According to optB88-vdW//r2SCAN+rVV10, the reaction N-H* + Si(nBu)(OH)3 → N-Si(nBu)(OH)2* + H2O (Si(nBu)(OH)3 = butyltrihydroxysilane) on a-Si3N4 with 4.3 NH2/nm² and 4.3 NH/nm² (1.16 nm² cell) (remark: not checked against measurements; its edge-sharing tetrahedra may be unusually reactive; one patch of a glass that a learned potential made; the slab has a lower form) has a final-state energy with products adsorbed, relative to reactants at infinite separation of -0.96 eV, a ΔE_rxn (separated reactants → separated products) of -0.40 eV and a byproduct desorption energy, E_des of 0.56 eV.
At the harmonic transition-state theory on RPBE//rev-vdW-DF2 level, the reaction MoCp(CO)(NO)* → MoCp(CO)* + NO* on Mo(321) (remark: the barrier may be far too high, as the path may not begin at the reactant's lowest pose) shows a log10 of the forward rate constant in s⁻¹ at 200 °C of 8.1, a log10 of the forward rate constant in s⁻¹ at 300 °C of 9.0, a log10 of the forward rate constant in s⁻¹ at 400 °C of 9.6 and a log10 of the reverse reaction rate per site in s⁻¹ at unit coverages and 300 °C of 3.5.
At the r2SCAN ΔSCF level, a vacancy of O in rutile SnO2 (P42/mnm) (charge +2, atom: Sn with 5 O at 1.97 to 2.05 Å, 2.3 Å from the defect) (remark: such values missed their lab check, which had only other elements) shows an EB(Sn 3d) − EB(Sn 3d, perfect crystal) of 1.16 eV, a Sn 3d BE shift due to initial-state effects, relative to the perfect lattice of 1.24 eV and a final-state term of the Sn 3d CLS (referenced to the defect-free bulk) of -0.08 eV.
At the LDA on r2SCAN geometries level, slip by 1/6[11-2] on the (111) plane in SiC (F-43m) (in the glide set, with 10×10²⁰ free electrons per cm³) (remark: not checked against measurements) shows a γ_usf with in-plane atomic positions held fixed and relaxation along the plane normal of 3043 mJ/m² and a γ-surface energy at the full slip vector, atoms relaxed only perpendicular to the slip plane of 62.1 mJ/m².
According to r2SCAN meta-GGA, Sb on C's site in C (Fd-3m) (in its lowest form at each charge) (remark: one charge would lose its carrier to a band) has a trap level Et − Ev (0/1+) of 4.44 eV, a pressure dependence of the (+1/0) level above EV, d(ET − EV)/dP of 5 meV/GPa and a linear pressure coefficient of E_CBM − ε(+1/0) of 0 meV/GPa.
At the r2SCAN meta-GGA level, the V_Si–P complex in NiSi (Pnma) (P next to 6 Ni and 2 Si) shows a minimum P-Ni distance of 2.20 Å, a minimum P-Si distance of 2.68 Å and a distance from P to the nearest ideal Si lattice site (vacant) of 0.04 Å.
At the ωB97X-D3(BJ) level, gaseous PdF4⁻ (doublet, anion of: palladium tetrafluoride) shows a zero-point energy correction of 0.207 eV, a minimum harmonic frequency ω_min of 61 cm^-1 and a largest harmonic wavenumber of 648 cm^-1.
According to HSE06-D3(BJ)//r2SCAN+rVV10, the ligand transfer F* + SiCl2(CH3)2 → Cl* + SiFCl(CH3)2, which hands Cl to a top Zr atom (originally bonded to 5 F and 3 O) on fluorinated m-ZrO2(-111) with 18.0 F/nm² (1.33 nm² cell) (remark: r2SCAN+rVV10 missed its lab check on barriers; the starting site has a lower form; the surface is metastable, as it has a lower form) has an Ea from the adsorbed state of 1.19 eV, a TS energy relative to separated reactants of 0.46 eV and a reverse activation barrier relative to the adsorbed products of 1.04 eV.
According to LC-ωPBE-D3(BJ)/SMD//B3LYP-D4, Si–C bond cleavage in the SiC or SiCO cluster model Si(CH2SiH3)2F-CH2SiH3 by HF2⁻ in aqueous solution (3 further explicit waters, etchant at 1 mol/L, direct path with no adduct) (remark: this method missed its lab check; the change with temperature is unreliable; B3LYP-D4 and ωB97M-V disagree, so the saddle may be misplaced) has a log10 of the pseudo-first-order Eyring rate constant per bond in s⁻¹ at 80 °C and 1 mol/L etchant of -12.9.
At the r2SCAN meta-GGA level, an In atom (neighbours O at 2.06, 2.13, 2.14, 2.16 and 2.31 Å; nearest metal Zn at 3.05 Å; 4.32 Å from the defect) at an O vacancy (charge +1; the missing O was bonded to 2 In and 2 Zn; nearest metals Zn at 1.7 Å, In at 2.1 Å, Zn at 2.3 Å, In at 2.4 Å and In at 3.8 Å) in amorphous In-Ga-Zn oxide (In:Ga:Zn = 3:1:1) (remark: not checked against measurements; a learned potential made the glass; it may ionize in a larger cell; this method's Ga and In couplings were 30 to 70% too small in two measured radicals; the isotropic part lacks core polarization; this form is never the stable one in HSE06) shows a ¹¹⁵In isotropic hyperfine coupling constant of 112 MHz, a smallest-magnitude principal value of the ¹¹⁵In hyperfine tensor of 110 MHz, an intermediate-magnitude principal value of the ¹¹⁵In hyperfine tensor of 110 MHz and a principal value of A(¹¹⁵In) with the largest magnitude of 117 MHz.
According to DD-r2SCAN, a defect pair of N replacing O and N replacing O in InGaZnO4 (P2/m) (with its cations ordered, in its lowest form at each charge) (remark: the supercell may bias an open shell's anisotropy; not checked against measurements) has a strain derivative of the defect formation energy, dE_f/dε, for biaxial tension in the (001) plane, q = +1, EF at the VBM of 117 meV/% and a linear coefficient of E_f(ε) for uniaxial stress in the [100] direction, ε > 0 in tension, charge state +1, εF at the VBM of -28 meV/%.
At the TASK on r2SCAN+rVV10 geometries level, 2H-WS2 (P63/mmc) with Ta on 3.12% of the W sites (5.7×10²⁰ cm⁻³) (bulk layered crystal, periodic array of neutral dopants, at the undoped r2SCAN+rVV10 lattice, no spin-orbit coupling) (remark: the same calculation in HSE06 missed its lab check) shows a rigid-band optical mass of the undoped host at the same hole density of 0.740 m_0 and an unscreened ħω_p (undoped host, rigid bands, same hole concentration) of 1.04 eV.
At the r2SCAN+rVV10//rev-vdW-DF2 level, SiHBr3* on Si-terminated NbSi2(10-12) (remark: the same calculation in rev-vdW-DF2 missed its lab check on binding energies; some starts fell apart, so it may be short-lived) shows a ΔG of adsorption at 200 °C and a pressure of 10 Pa, harmonic adsorbate model of 0.80 eV, a ΔG of adsorption at 300 °C and a pressure of 10 Pa, harmonic adsorbate model of 1.05 eV and a ΔG of adsorption at 400 °C and a pressure of 10 Pa, harmonic adsorbate model of 1.30 eV.
At the DD-RSH-CAM level, Na replacing Ga in monoclinic Ga2O3 (on the 4i site with 6 O neighbours at a mean 1.99 Å) (remark: a charge may not be stable; the host's gap may be too wide) shows a trap level Et − Ev (2+/3+) of 1.58 eV, a trap depth Ec − Et (2+/3+) of 4.16 eV, a trap level Et − Ev (1+/2+) of 1.59 eV and a trap depth Ec − Et (1+/2+) of 4.15 eV.
According to RPBE, Cl on the Si site at the coincidence interface between B20 CoSi(001) and Ti-terminated TiN(111) (one solute atom per 1.15 nm², matched at 6:15 surface cells, rotated by 0°, TiN strained by 1.5% and -2.4%) (remark: the same calculation in r2SCAN missed its lab check; an idealized interface, with no sites tried inside the TiN; the interface was relaxed in a higher electronic state; the conductor would break within itself first) has a ΔW_sep per solute atom (Rice-Wang), solute on the CoSi fracture surface, negative for embrittlement of -2.43 eV.
According to PBE0-D3(BJ)//ωB97X-D3(BJ), the gas-phase dipolar dissociation e⁻ + InH3(AsH3) → InH3⁻ + AsH3⁺ + e⁻ (remark: not checked against measurements) has a thermodynamic energy threshold E_thr at 0 K of 9.46 eV.
At the r2SCAN+rVV10 level, the reaction O-H* + MoCl5 → O-MoCl4* + HCl at a full inhibitor layer of acetylacetone (enol) (bound by Hacac + OH* → C5H7O2* + H2O; 3.3 per nm²), less one molecule per cell, on a-HfO2 with a surface OH coverage of 6.7 per nm² (1.19 nm² cell) (remark: one patch of a glass that a learned potential made) shows a Bader charge of the reacting O atom at the transition state of -1.02 e, a Bader charge of the reacting H atom at the transition state of 0.58 e, a Bader charge of the reacting Mo atom at the transition state of 2.20 e and a Bader charge of the reacting Cl atom at the transition state of -0.65 e.
According to HISS, interstitial O in amorphous In-Zn oxide (In:Zn = 1:5) (at a site where it rests at charge 0 as a peroxide ion, with O bonded to Zn at 1.99 Å, Zn at 2.01 Å, Zn at 2.30 Å, and O bonded to Zn at 1.96 Å, Zn at 2.05 Å) (remark: a learned potential made the glass; not checked against measurements, and a related check on crystals missed; one site in one model) has a trap depth Ec − Et (2-/0) of 0.75 eV and a trap level Et − Ev (2-/0) of 2.06 eV.
According to r2SCAN meta-GGA, a Ga atom (bonded to 5 O; 2.75 Å from the defect) at interstitial H (charge +1; as a hydroxyl; nearest metals Ga at 2.4 Å, Zn at 2.5 Å, Zn at 2.5 Å, Ga at 2.7 Å and Ga at 2.8 Å) in amorphous Ga-Zn oxide (Ga:Zn = 2:1) (remark: not checked against measurements; a learned potential made the glass; without the cell's charged background, about 0.2 eV higher per unit of positive charge; with the core hole its sign may differ) has an initial-state Ga 1s core-level binding energy shift relative to the Ga average in the defect-free film of 0.07 eV and a Ga 1s binding energy shift in the initial-state approximation, relative to the same atom without the defect of 0.12 eV.
According to HSE06 hybrid DFT, an oxygen vacancy in a stack of (001)-oriented monoclinic HfO2 between two TaN(001) electrodes (4.6 Å from the electrode's outer plane at interface 2, in the monoclinic HfO2, at a site bonded to 3 Hf, 7.5×10¹³ per cm²) (remark: one site in one model) has a q at EF of the electrode of 0.00 e and a shortest cross-vacancy Hf-Hf distance of 3.55 Å.
According to r2SCAN meta-GGA, ZrB2 (P6/mmm) (AlB2-type structure, in shear on (0001) along [1-100], other stresses relaxed) has a volume strain εV under 21% applied shear strain of 4.6 %.
According to DD-RSH-CAM, Sb replacing W in 2H-WSe2 (P63/mmc) (remark: a charge may not be stable; this method missed its lab check) has a q_min (lowest stable charge state) of -2 e.
At the transition-state theory on optB88-vdW//r2SCAN+rVV10 level, WF6 adsorbed on a full inhibitor layer of acetic acid (bound by AcOH → C2H3O2* + ½ H2; 5.6 per nm²) on clean TiN (100) facet (1.78 nm² cell, gas at 10 Pa) (remark: not checked against measurements; its electronic state is in doubt; the adsorbed precursor is ionized, so this holds only at about one per cell; with estimated vibrations) shows a log₁₀ of the equilibrium fractional surface coverage of the undissociated molecule at 400 °C, reactions excluded of -4.9.
According to transition-state theory on optB88-vdW//r2SCAN+rVV10, the reaction Ru(EtCp)2 → C14H17Ru* + H* (by C-H scission; Ru(EtCp)2 = bis(ethylcyclopentadienyl)ruthenium) at a full inhibitor layer of butanal (bound by butanal → C4H7O* + ½ H2; 3.8 per nm²) on clean Ru(0001) surface (1.57 nm² cell, gas at 10 Pa) (remark: not checked against measurements; assumes that the H is carried off; the inhibitors move aside, over an unknown barrier; with estimated vibrations) has a common logarithm of the net per-site reaction rate in s⁻¹ at 150 °C, competition from other reactions ignored of -6.8, a common logarithm of the net per-site reaction rate in s⁻¹ at 250 °C, competition from other reactions ignored of -5.8 and a common logarithm of the net per-site reaction rate in s⁻¹ at 350 °C, competition from other reactions ignored of -5.1.
According to HSE06-D3(BJ)//r2SCAN+rVV10, the reaction O-H* + Zr(NMe2)4 → O-Zr(NMe2)3* + HNMe2 (Zr(NMe2)4 = tetrakis(dimethylamido)zirconium) at a full inhibitor layer of bis(dimethylamino)dimethylsilane (bound by SiMe2(NMe2)2 + H* → SiC4H12N* + C2H7N; 2.1 per nm²) on a-SiO2 with a surface OH coverage of 4.1 per nm² (1.45 nm² cell) (remark: not checked against measurements; one patch of a glass that a learned potential made; the slab has a lower form) has a TS energy relative to separated reactants of -0.08 eV, an activation barrier relative to the adsorbed state of 0.69 eV, a final-state energy with products adsorbed, relative to reactants at infinite separation of -1.12 eV and a ΔE_rxn (separated reactants → separated products) of -0.80 eV.
At the binary-encounter-Bethe (BEB) theory on Hartree-Fock orbitals with an ωB97M-V threshold level, gaseous Mo(PhEt)(CO) (name: carbonyl(ethylbenzene)molybdenum) (remark: not checked against measurements; Hartree-Fock's electronic state may differ from DFT's) shows a Maxwellian-averaged ionization rate coefficient at an electron temperature of 2 eV of 2.6e-15 m³/s, a Maxwellian-averaged ionization rate coefficient at an electron temperature of 3 eV of 1.2e-14 m³/s, a Maxwellian-averaged ionization rate coefficient at an electron temperature of 5 eV of 5.4e-14 m³/s and a Maxwellian-averaged ionization rate coefficient at an electron temperature of 10 eV of 2.2e-13 m³/s.
According to r2SCAN meta-GGA, N on O's site in amorphous In-Ga-Zn oxide (In:Ga:Zn = 2:3:1) (at an O site originally bonded to Ga at 1.98 Å, In at 2.14 Å, In at 2.20 Å, In at 2.28 Å, Fermi level at the conduction band minimum, against ½N2 and ½O2) (remark: a learned potential made the glass; not checked against measurements, and a related check on crystals missed; one site in one model) has an E_form, charge state +1 of 5.13 eV and an E_form, charge state -1 of 3.80 eV.
According to CCSD(T)//ωB97X-D3(BJ), the gas-phase dissociative electron attachment e⁻ + TiCl3(OH) → TiCl3⁻ + OH (remark: not checked against measurements; a large triples correction) has a thermodynamic energy threshold E_thr at 0 K of 2.58 eV.
At the r2SCAN+rVV10 level, an unsupported (001) nanosheet comprising 6 cationic layers of m-Hf0.5Zr0.5O2 (P21/c) (Hf and Zr in alternate planes, with 2 HF taken up on each face per 27 Å² cell) (remark: not checked against measurements) shows a surface energy per unit area (mean of both faces, relative to the crystal and free HF at 0 K) of -0.7 J m-2, a ΔE vs. bulk m-phase (P21/c) and free HF at 0 K of -186.5 meV per cation, a bulk energy difference ΔE, parent phase minus monoclinic (P21/c) phase of 0.4 meV per cation and a reaction energy per HF taken up by the bare film (negative if exothermic) of -2.158 eV.
At the HISS level, one N atom replacing one O atom in amorphous In-Ga oxide (In:Ga atomic ratio 1:1) (mean over sites) (remark: a learned potential made the glass; not checked against measurements, and a related check on crystals missed) shows a trap depth Ec − Et (1-/1+) of 1.12 eV and a trap level Et − Ev (1-/1+) of 2.51 eV.
At the r2SCAN+rVV10 level, butylsilane adsorbed on clean Cu(111) surface (0.88 nm² cell) shows a shortest silicon–copper distance, from the molecule to the surface of 2.36 Å, a shortest hydrogen–copper distance, from the molecule to the surface of 1.60 Å, a maximum Si-H bond elongation upon adsorption of 14 % and a net Bader charge of the adsorbed molecule of -0.08 e.
According to binary-encounter-Bethe (BEB) theory on Hartree-Fock orbitals with an ωB97M-V threshold, gaseous SiH2(NSi2H6) (name: (disilylamido)dihydridosilicon) (remark: not checked against measurements) has a peak electron-impact total ionization cross section (TICS) of 13.8 Å² and an electron kinetic energy at the ionisation cross-section peak (E_peak) of 64 eV.